DFT results

Within DFT-r2SCAN, an indium substitutional on germanium (In_Ge) in La2Rh3Ge [No. 166] (1 in 4) is found to have an electronic density of states near the Fermi level (within about 0.4 eV) of 0.490 states/eV per atom.
Within SCAN+rVV10, a gold substitutional on iridium (Au_Ir) (4-fold site) in La3Ir4P4 [No. 71] (1 in 12) is found to have an electronic density of states near the Fermi level (within about 0.4 eV) of 0.386 states/eV per atom.
A scandium substitutional on hafnium (Sc_Hf) in HfPtNiZn [No. 119] (1 in 8) was studied in DFT-HSE06, where its electronic density of states near the Fermi level (within about 0.4 eV) equals 0.207 states/eV per atom.
Within r2SCAN-L, a neutral Mg vacancy in MgPtPdAg [Pmmm] (32-atom cell) is found to have an electronic density of states near the Fermi level (within about 0.4 eV) of 0.456 states/eV per atom.
A rhodium substitutional on cobalt (Rh_Co) in Mg2Co3Ga [No. 166] (1 in 12) was studied in DFT-PBEsol, where its electronic density of states near the Fermi level (within about 0.4 eV) equals 0.891 states/eV per atom, its near-E_F spin polarization equals -52.85 %, its net magnetic moment of the simulation cell (spin only) equals 13.08 μ_B and its highest spin moment of any atom equals 1.277 μ_B.
A gold substitutional on nickel (Au_Ni) (6-fold site) in LaNiIn [No. 157] (1 in 9) was studied in DFT-PBEsol, where its electronic density of states near the Fermi level (within about 0.4 eV) equals 0.701 states/eV per atom.
A neutral Sb interstitial in AuSnSb [P3m1] (27-atom cell) was studied in DFT-r2SCAN, where its electronic density of states near the Fermi level (within about 0.4 eV) equals 0.441 states/eV per atom.
Na substituting for Si in Co2AlSi2 [P-3m1] (25% Na) was studied in DFT-PBEsol, where its electronic density of states near the Fermi level (within about 0.4 eV) equals 0.662 states/eV per atom.
AgCu5P [No. 123] was studied in MVS, where its electronic density of states near the Fermi level (within about 0.4 eV) equals 0.315 states/eV per atom.
Neutral rhodium on the ruthenium site (Rh_Ru) in RuRh3 [No. 139] (32-atom cell) was studied in DFT-r2SCAN, where its electronic density of states near the Fermi level (within about 0.4 eV) equals 1.181 states/eV per atom.
Within DFT-r2SCAN, ordered ZrPtSi0.25Ge0.75 [No. 6] (remark: doubtful: the average over energy may be far from the value at the Fermi level itself, and can even change the other way) is found to have an electronic density of states near the Fermi level (within about 0.4 eV) of 0.242 states/eV per atom.
Within DFT-r2SCAN, a neutral platinum-site vacancy (V_Pt) (site 3 of 7) in Pt7PdGe2Si6 [No. 6] (32-atom cell) is found to have an electronic density of states near the Fermi level (within about 0.4 eV) of 0.234 states/eV per atom.
Within r2SCAN+D3(BJ)+SOC, a neutral copper-site vacancy (V_Cu) in Ba4Mg2RhCu [No. 187] (32-atom cell) is found to have an electronic density of states near the Fermi level (within about 0.4 eV) of 0.857 states/eV per atom.
Within vdW-DF3-opt2, LaGa3 [No. 194] is found to have an electronic density of states near the Fermi level (within about 0.4 eV) of 0.319 states/eV per atom.
Within DFT-HSE06, PtNi2Cu3Al6 [No. 42] is found to have an electronic density of states near the Fermi level (within about 0.4 eV) of 0.183 states/eV per atom.
Within v2-sregTM, Mg2Au2Ag [P4/mbm] is found to have an electronic density of states near the Fermi level (within about 0.4 eV) of 0.306 states/eV per atom.
Within SG4, Ca2Ag4ZnAl3 [No. 115] is found to have an electronic density of states near the Fermi level (within about 0.4 eV) of 0.475 states/eV per atom.
Within DFT (LDA), Hf4AlP [No. 97] is found to have an electronic density of states near the Fermi level (within about 0.4 eV) of 0.519 states/eV per atom.
Mg3Y3AgCuZn [No. 174] was studied in DFT-PBEsol, where its electronic density of states near the Fermi level (within about 0.4 eV) equals 0.845 states/eV per atom.
A gold substitutional on ruthenium (Au_Ru) in MgRu2Ge2 [No. 127] (1 in 12) was studied in DFT-PBEsol, where its electronic density of states near the Fermi level (within about 0.4 eV) equals 0.376 states/eV per atom.
A neutral iron-site vacancy (V_Fe) in Fe3Ir [No. 166] (32-atom cell) was studied in r2SCAN+rVV10, where its electronic density of states near the Fermi level (within about 0.4 eV) equals 0.530 states/eV per atom, its near-E_F spin polarization equals -28.44 %, its net magnetic moment of the simulation cell (spin only) equals 72.98 μ_B and its highest spin moment of any atom equals 3.106 μ_B.
Within DFT-PBEsol, Zn substituting for Pd in delta-Pd2Al3 [P-3m1] (1 in 18) is found to have an electronic density of states near the Fermi level (within about 0.4 eV) of 0.231 states/eV per atom.
A neutral hydrogen interstitial defect (H_i) in La2RhAl4Ge2 [No. 12] (36-atom cell) was studied in DFT-PBEsol, where its electronic density of states near the Fermi level (within about 0.4 eV) equals 0.407 states/eV per atom.
Within DFT-HSE06, FeCo3 [No. 139] is found to have an electronic density of states near the Fermi level (within about 0.4 eV) of 0.412 states/eV per atom, a near-E_F spin polarization of -49.06 % and a highest spin moment of any atom of 3.176 μ_B.
Within DFT-HSE06, a neutral carbon interstitial defect (C_i) in Sc3Ga [No. 221] (32-atom cell) is found to have an electronic density of states near the Fermi level (within about 0.4 eV) of 0.990 states/eV per atom.
A neutral barium-site vacancy (V_Ba) in BaPdBiSb [No. 11] (32-atom cell) was studied in DFT-PBEsol, where its electronic density of states near the Fermi level (within about 0.4 eV) equals 0.420 states/eV per atom.
Within DFT-r2SCAN, Cd substituting for Sn in L12 Pt3Sn [Pm-3m] (1 in 8) is found to have an electronic density of states near the Fermi level (within about 0.4 eV) of 0.401 states/eV per atom.
Within r2SCAN+SOC, an antimony substitutional on magnesium (Sb_Mg) (11-fold site) in Mg9Si5 [No. 176] (1 in 18) is found to have an electronic density of states near the Fermi level (within about 0.4 eV) of 0.131 states/eV per atom.
A neutral Ru-on-Hf antisite (13-fold site) in Hf6RuIn2 [P-62m] (27-atom cell) was studied in DFT-HSE06, where its electronic density of states near the Fermi level (within about 0.4 eV) equals 0.640 states/eV per atom.
Au4Cu [No. 139] was studied in DFT-HSE06 (remark: doubtful), where its electronic density of states near the Fermi level (within about 0.4 eV) equals 0.212 states/eV per atom.
Ir21AlCd2 [Immm] was studied in BEEF-vdW, where its electronic density of states near the Fermi level (within about 0.4 eV) equals 0.890 states/eV per atom.
Neutral scandium on the indium site (Sc_In) in Sc3Pt4In [No. 166] (32-atom cell) was studied in MS-B86bl, where its electronic density of states near the Fermi level (within about 0.4 eV) equals 0.504 states/eV per atom.